Simulation summary

* Sb4Te in R-3m, (0001) surface: r²SCAN+D4 surface energy 0.16 J/m²
* WOs5Al7 in I4mm, (0 0 1) surface: r²SCAN surface energy 1.70 J/m²
* La2BN3 in P21/c, (0 0 1) surface: r²SCAN (remark: perhaps lowered by a distortion) surface energy 0.90 J/m²
* SnVO4 in Cmmm, (1 0 0) surface: r²SCAN+rVV10 surface energy 1.13 J/m²
* Ti2SnN in P63/mmc, (20-21) surface: r²SCAN surface energy 1.37 J/m²
* Cs3RbPtTe in Pmn21, (100) surface: r²SCAN+rVV10 surface energy 0.32 J/m²
* Na2GeTeO6 in R3, (0001) surface: r²SCAN surface energy 0.39 J/m²
* Ti3Cu4Sn4 in I-42m, (1 0 0) surface: r²SCAN surface energy 1.42 J/m²
* WRu2Ir in P4/mmm, (221) surface: r²SCAN surface energy 3.12 J/m²
* Be7C2N2 in Pmma, (012) surface: r²SCAN surface energy 1.22 J/m²
* ordered GaSe0.5S0.5 in P63mc, (11-20) surface: r²SCAN+rVV10 surface energy 0.87 J/m²
* Be2GeSiBN5 in C2, (3 0 1) surface: r²SCAN surface energy 2.54 J/m²
* NaSiSe2 in P2/m, (0 1 1) surface: r²SCAN+rVV10 surface energy 0.45 J/m²
* silver tetrachloroaluminate (AgAlCl4) in Cmmm, (0 0 1) surface: r²SCAN (remark: perhaps lowered by a distortion) surface energy 0.11 J/m²
* type-I clathrate Ba4Zn3Si20, (2 1 0) surface: r²SCAN surface energy 0.94 J/m²
* HgZn17PdTe18 in Pmn21, (0 1 0) surface: r²SCAN surface energy 0.21 J/m²
* Mg9In14GeS32 in Cmm2, (1 1 1) surface: r²SCAN surface energy 0.58 J/m²
* osmium digermanide (OsGe2) in Cmce, (0 0 1) surface: r²SCAN+rVV10 surface energy 1.74 J/m²
* YAg3Sc2S6 in P31m, (10-10) surface: r²SCAN surface energy 0.61 J/m²
* SrAg2GeS4 in I-42m, (1 0 0) surface: r²SCAN+rVV10 surface energy 0.46 J/m²
* ordered Zr3Ge0.5Si0.5 in P-4, (1 0 1) surface: r²SCAN surface energy 1.84 J/m²
* BeTe in P63mc, (11-21) surface: r²SCAN+rVV10 (remark: may be polar) surface energy 0.73 J/m²
* MgZn2Se3 in Cmc21, (1 0 0) surface: r²SCAN surface energy 0.37 J/m²
* AgCuCdSiSe4 in I-4, (001) surface: r²SCAN (remark: may be polar) surface energy 0.96 J/m²